DFT (r2SCAN) gives Ba4PPt in P2/m (-0.5% (010) biaxial strain) (remark: without LO-TO splitting) a highest zone-center phonon of 209 cm-1.

DFT (PBEsol) gives F3MgTl in Pm-3m (remark: without LO-TO splitting) a highest zone-center phonon of 390 cm-1.

DFT (r2SCAN) predicts that AgCuN2O2Pb2 in Pm (remark: without LO-TO splitting) has a highest zone-center phonon of 666 cm-1.

DFT (PBEsol) predicts that Cd2Ti in P6/mmm (remark: without LO-TO splitting) has a highest zone-center phonon of 188 cm-1.

PET-MAD-S 1.6 (machine-learned potential) predicts that Y2ScGaN in P4/mmm (remark: without LO-TO splitting) has a highest zone-center phonon of 434 cm-1.

rVV10 predicts that MoSe3TeZr in P3m1 (+1% (0001) biaxial strain) (remark: without LO-TO splitting) has a highest zone-center phonon of 300 cm-1.

PET-OMat-S (machine-learned potential) predicts that TaNi2Ga in Fm-3m (remark: without LO-TO splitting) has a highest zone-center phonon of 192 cm-1.

DFT (LDA) predicts that CoCu in Pm-3m (remark: without LO-TO splitting) has a highest zone-center phonon of 292 cm-1.

DFT (PBEsol) predicts that Al3InN2P2 in P3m1 (constrained to the GaAl3N2P2 lattice) (remark: without LO-TO splitting) has a highest zone-center phonon of 740 cm-1.

DFT (PBEsol) predicts that In2SeS in P2/m (remark: doubtful: it relaxed to a cell whose proportions differ from the given one's by over 8%; without LO-TO splitting) has a highest zone-center phonon of 300 cm-1.

hybrid DFT (HSE06) predicts that Cd3MgO4 in P-43m (-1.5% uniaxial strain parallel to [110]) (remark: without LO-TO splitting) has a highest zone-center phonon of 509 cm-1.

hybrid DFT (HSE06) predicts that Ga2InP2Sb in Imm2 (ε = -2.25% along [010], all other strain components zero) (remark: without LO-TO splitting) has a highest zone-center phonon of 349 cm-1.

DFT (r2SCAN) predicts that LaPtSn in P-6m2 (-3.6% (11-20) biaxial strain) (remark: without LO-TO splitting) has a highest zone-center phonon of 177 cm-1.

PET-OMat-S (machine-learned potential) gives GeMn in P6/mmm (constrained to the MnSn lattice) (remark: without LO-TO splitting) a highest zone-center phonon of 218 cm-1.

DFT (r2SCAN) predicts that Hf2NZn in P6_3/mmc (at 3 GPa) (remark: without LO-TO splitting) has a highest zone-center phonon of 554 cm-1.

DFT (PBEsol) predicts that As2BaCdSr in Cmc2_1 (-3% (001) biaxial strain, out-of-plane dimension fixed) (remark: without LO-TO splitting) has a highest zone-center phonon of 201 cm-1.